Computed values

DFT (r2SCAN) run on Ti2PtAgAl2 (P-6m2), (11-20) surface, film thickness 8.8 Å finished: surface energy = 1.74 J/m2
DFT (r2SCAN) run on Al2AsBi (I-42d), neutral aluminum vacancy (V(Al)), 32-atom supercell finished: mean outward shift of the defect site's first shell of neighbours = -0.180 Å, largest shift of a host atom = 0.384 Å